Computed values

With HSE06, we obtain for S_O (site 1 of 2) in Ge2O8TaY (space group I-4m2) (x_S = 3.12%) a computed largest energy gap near the Fermi level of 4.154 eV and a computed electronic gap between occupied and empty levels of 4.154 eV.